Computed values

BaPbF6 (R-3), (11-20) surface, 11.1 Å film; PBEsol; surface energy 0.19 J/m2
tetragonal MnRh2Sb, (100) facet, thickness t = 4.1 Å; MACE-MPA-0 (machine-learned potential); surface energy 1.24 J/m2